Formula & Space group & Theory & Result \\
\hline
La10Si8O3 & #191 & DFT (r2SCAN) & interband contribution to ε2 at 0.5 eV 32; interband contribution to ε2 at 0.75 eV 11; interband contribution to ε2 at 1 eV 12; interband contribution to ε2 at 1.25 eV 13; interband contribution to ε2 at 1.5 eV 15; interband contribution to ε2 at 2 eV 17 \\
Sc3Zn5 & #139 & DFT (r2SCAN) & interband contribution to ε2 at 3 eV 16; interband contribution to ε2 at 5 eV 8.9 \\
Ti4Ta2WMo2 & #2 & DFT (r2SCAN) & interband contribution to ε2 at 0.5 eV 96; interband contribution to ε2 at 0.75 eV 76; interband contribution to ε2 at 1 eV 57; interband contribution to ε2 at 1.25 eV 41; interband contribution to ε2 at 1.5 eV 29; interband contribution to ε2 at 2 eV 19 \\
Sr3Cu2Ga9 & #71 & DFT (r2SCAN) & interband contribution to ε2 at 0.5 eV 55; interband contribution to ε2 at 0.75 eV 48; interband contribution to ε2 at 1 eV 48; interband contribution to ε2 at 1.25 eV 43; interband contribution to ε2 at 1.5 eV 34; interband contribution to ε2 at 2 eV 23 \\
Sc3Mg3Zn2 & #160 & DFT (r2SCAN) & interband contribution to ε2 at 3 eV 11; interband contribution to ε2 at 5 eV 9.1 \\
Ca2Mg2Al15 & #166 & DFT (r2SCAN) & interband contribution to ε2 at 0.5 eV 191; interband contribution to ε2 at 0.75 eV 96; interband contribution to ε2 at 1 eV 65; interband contribution to ε2 at 1.25 eV 51; interband contribution to ε2 at 1.5 eV 44; interband contribution to ε2 at 2 eV 30 \\
Ba2PtSn & P21/m & DFT (r2SCAN) & interband contribution to ε2 at 0.5 eV 27; interband contribution to ε2 at 0.75 eV 13; interband contribution to ε2 at 1 eV 12; interband contribution to ε2 at 1.25 eV 23; interband contribution to ε2 at 1.5 eV 16; interband contribution to ε2 at 2 eV 10 \\
Au2Bi & #139 & DFT (r2SCAN) & interband contribution to ε2 at 3 eV 11; interband contribution to ε2 at 5 eV 6.3 \\
YbAu & #62 & DFT (r2SCAN) & interband contribution to ε2 at 0.5 eV 86; interband contribution to ε2 at 0.75 eV 68; interband contribution to ε2 at 1 eV 38; interband contribution to ε2 at 1.25 eV 31; interband contribution to ε2 at 1.5 eV 26; interband contribution to ε2 at 2 eV 11 \\
Mg7Al10 & #166 & DFT (r2SCAN) & interband contribution to ε2 at 0.5 eV 148; interband contribution to ε2 at 0.75 eV 110; interband contribution to ε2 at 1 eV 73; interband contribution to ε2 at 1.25 eV 63; interband contribution to ε2 at 1.5 eV 57; interband contribution to ε2 at 2 eV 27 \\
RhPt8 & #139 & DFT (r2SCAN) & interband contribution to ε2 at 3 eV 12; interband contribution to ε2 at 5 eV 4.5 \\
Ti6Si2P & #189 & DFT (r2SCAN) & interband contribution to ε2 at 3 eV 16; interband contribution to ε2 at 5 eV 7.6 \\
Sc2ZnGe2 & #127 & DFT (r2SCAN) & interband contribution to ε2 at 3 eV 18; interband contribution to ε2 at 5 eV 9.9 \\
Ca4In3Ga & #123 & DFT (r2SCAN) & interband contribution to ε2 at 3 eV 8.4; interband contribution to ε2 at 5 eV 5.1 \\
Hf5CuSn3 & P63/mcm & DFT (r2SCAN) & interband contribution to ε2 at 3 eV 14; interband contribution to ε2 at 5 eV 12 \\
Ca2AuGa & #11 & DFT (r2SCAN) & interband contribution to ε2 at 0.5 eV 67; interband contribution to ε2 at 0.75 eV 55; interband contribution to ε2 at 1 eV 33; interband contribution to ε2 at 1.25 eV 18; interband contribution to ε2 at 1.5 eV 15; interband contribution to ε2 at 2 eV 9.2 \\
CoNiRh2 & P4/mmm & DFT (r2SCAN) & interband contribution to ε2 at 3 eV 15; interband contribution to ε2 at 5 eV 5.3 \\
AgAl7 & #166 & DFT (r2SCAN) & interband contribution to ε2 at 0.5 eV 210; interband contribution to ε2 at 0.75 eV 145; interband contribution to ε2 at 1 eV 88; interband contribution to ε2 at 1.25 eV 61; interband contribution to ε2 at 1.5 eV 40; interband contribution to ε2 at 2 eV 25 \\
HfZrPd2 & #38 & DFT (r2SCAN) & interband contribution to ε2 at 0.5 eV 64; interband contribution to ε2 at 0.75 eV 55; interband contribution to ε2 at 1 eV 45; interband contribution to ε2 at 1.25 eV 35; interband contribution to ε2 at 1.5 eV 28; interband contribution to ε2 at 2 eV 18 \\
Sr2Cu3AgP4 & P-4m2 & DFT (r2SCAN) & interband contribution to ε2 at 3 eV 8.6; interband contribution to ε2 at 5 eV 8.4 \\
Ni7ZnAs2 & #139 & DFT (r2SCAN) & interband contribution to ε2 at 0.5 eV 74; interband contribution to ε2 at 0.75 eV 52; interband contribution to ε2 at 1 eV 49; interband contribution to ε2 at 1.25 eV 33; interband contribution to ε2 at 1.5 eV 26; interband contribution to ε2 at 2 eV 18 \\
MgRhGe & I4/mmm & DFT (r2SCAN) & interband contribution to ε2 at 0.5 eV 28; interband contribution to ε2 at 0.75 eV 21; interband contribution to ε2 at 1 eV 11; interband contribution to ε2 at 1.25 eV 14; interband contribution to ε2 at 1.5 eV 17; interband contribution to ε2 at 2 eV 17 \\
TmPtIn & #189 & DFT (r2SCAN) & interband contribution to ε2 at 3 eV 12; interband contribution to ε2 at 5 eV 8.4 \\
Ba2Au3In & #69 & DFT (r2SCAN) & interband contribution to ε2 at 0.5 eV 56; interband contribution to ε2 at 0.75 eV 30; interband contribution to ε2 at 1 eV 19; interband contribution to ε2 at 1.25 eV 18; interband contribution to ε2 at 1.5 eV 17; interband contribution to ε2 at 2 eV 11 \\
CeCu2Zn3 & #191 & DFT (r2SCAN) & interband contribution to ε2 at 3 eV 7.5; interband contribution to ε2 at 5 eV 8.7 \\
ScRhIrGa & Pmmm & DFT (r2SCAN) & interband contribution to ε2 at 3 eV 14; interband contribution to ε2 at 5 eV 15 \\
MoIr5 & #65 & DFT (r2SCAN) & interband contribution to ε2 at 3 eV 27; interband contribution to ε2 at 5 eV 9.3 \\
MgIr2Al2 & #127 & DFT (r2SCAN) & interband contribution to ε2 at 3 eV 6.1; interband contribution to ε2 at 5 eV 9.0 \\
CaAu4Al8Si & P4mm & DFT (r2SCAN) & interband contribution to ε2 at 0.5 eV 96; interband contribution to ε2 at 0.75 eV 62; interband contribution to ε2 at 1 eV 31; interband contribution to ε2 at 1.25 eV 16; interband contribution to ε2 at 1.5 eV 11; interband contribution to ε2 at 2 eV 5.7 \\
GdCu2Si2 & #139 & DFT (r2SCAN) & interband contribution to ε2 at 3 eV 14; interband contribution to ε2 at 5 eV 9.9 \\
LiTbCu2P2 & #164 & DFT (r2SCAN) & interband contribution to ε2 at 0.5 eV 2.2; interband contribution to ε2 at 0.75 eV 8.4; interband contribution to ε2 at 1 eV 11; interband contribution to ε2 at 1.25 eV 16; interband contribution to ε2 at 1.5 eV 16; interband contribution to ε2 at 2 eV 15 \\
CaIn2Ga & #123 & DFT (r2SCAN) & interband contribution to ε2 at 0.5 eV 58; interband contribution to ε2 at 0.75 eV 55; interband contribution to ε2 at 1 eV 54; interband contribution to ε2 at 1.25 eV 44; interband contribution to ε2 at 1.5 eV 31; interband contribution to ε2 at 2 eV 15 \\